DFT results

According to SevenNet-l3i5 (machine-learned potential), CuNa2CsO2 (space group I4/mmm) has a frequency of the lowest Γ-point optical mode (negative values denote imaginary frequencies) of 41.08 cm-1.

According to GGA-PBEsol, Ti5HfC3N3 (space group P4mm) has a frequency of the lowest Γ-point optical mode (negative values denote imaginary frequencies) of 113.3 cm-1, a phonon resistivity ρph perpendicular to c at T = 300 K of 25.03 μΩ-cm, a ρc (phonon-limited, 300 K) of 18.00 μΩ-cm, an electron-phonon coupling constant λ of 0.585 and an electronic mean free path ℓ at 300 K of 4.934 nm.

At the HSE level, C49 TiSi2 (space group Cmcm) (+1% biaxial strain in the (100) plane) shows a frequency of the lowest Γ-point optical mode (negative values denote imaginary frequencies) of 199.2 cm-1.

According to MACE-MPA-0 (machine-learned potential), Ca2HfVSb4 (space group P2/m) (on the lattice of Ca2HfZrSb4) has a frequency of the lowest Γ-point optical mode (negative values denote imaginary frequencies) of -25.80 cm-1.

At the GFN1-xTB (tight binding) level, Al5GaSbAs5 (space group P3m1) shows a frequency of the lowest Γ-point optical mode (negative values denote imaginary frequencies) of -35.87 cm-1.

At the r²SCAN level, ordered CuGa0.5Al0.5Se2 (space group I-4) (+5.4% shear strain between [110] and [001]) shows a frequency of the lowest Γ-point optical mode (negative values denote imaginary frequencies) of 64.94 cm-1.

At the GGA-PBEsol level, SrClBr (space group P4/nmm) shows a frequency of the lowest Γ-point optical mode (negative values denote imaginary frequencies) of 51.72 cm-1, an average lattice thermal conductivity at 300 K of 1.560 W/m·K, a κL perpendicular to c at 300 K of 1.619 W/m·K, a lattice thermal conductivity parallel to c (300 K) of 1.442 W/m·K and a direction-averaged lattice contribution to the thermal conductivity at 300 K with every element isotopically pure of 1.564 W/m·K.

At the SevenNet-l3i5 (machine-learned potential) level, RuCuP (space group F-43m) shows a frequency of the lowest Γ-point optical mode (negative values denote imaginary frequencies) of 185.5 cm-1.

At the r²SCAN level, SiF3 (space group Fm-3m) shows a frequency of the lowest Γ-point optical mode (negative values denote imaginary frequencies) of -96.58 cm-1, an orientationally averaged electronic relative permittivity εr,∞ of 2.304, a long-wavelength refractive index n∞ averaged over polarisation directions of 1.518 and a linear birefringence (e-ray index minus o-ray index) of 0.000.

According to GGA-PBEsol, ordered In0.5Al1.5NAs (space group P3m1) has a frequency of the lowest Γ-point optical mode (negative values denote imaginary frequencies) of 47.34 cm-1.

According to r²SCAN, wolframite-type MoNiO4 (+1.2% uniaxial strain along [100]) (remark: not the ground state) has a frequency of the lowest Γ-point optical mode (negative values denote imaginary frequencies) of 106.6 cm-1.

According to GGA-PBEsol, Ca2SrBaAs2O (space group I4mm) (on the lattice of BaSrCa2Sb2O) has a frequency of the lowest Γ-point optical mode (negative values denote imaginary frequencies) of 66.41 cm-1.